Calculated properties

formula & system & method & remark & (+4/+2) charge transition level above the a-InGaZnO4 VBM [eV] \\
\hline
C on O's site near the interface of amorphous SiO2 on amorphous InGaZnO4 & 6.4 Å into the amorphous InGaZnO4 from interface 2 & TASK & one site in one model; the glass itself may hold the carrier; includes a wider rearrangement of the stack; an unsure charge correction; the same calculation in HSE06 missed its lab check & 2.05 \\